DFT results

## scandium platinum selenide (Sc6PtSe2) [P-62m, #189]
DFT-PBEsol results
remark: without LO-TO splitting
highest phonon wavenumber at q = 0 (without LO–TO splitting): 276 cm⁻¹